{"compound": "Fe₂P₂O₇", "space_group": "No. 12", "method": "r2SCAN+U shifted to the HSE06 gap", "lowest photon energy with direct absorption coefficient α_dir ≥ 1 μm⁻¹ [eV]": 4.18, "calculated onset–gap separation (E_onset − E_gap) [eV]": 0.16, "lowest photon energy with direct absorption coefficient α_dir ≥ 10 μm⁻¹ [eV]": 6.62, "direct absorption coefficient at 589 nm [per μm]": 0.00, "limiting efficiency of a 0.5-micrometre-thick solar cell based on the direct absorption spectrum [%]": 0.0}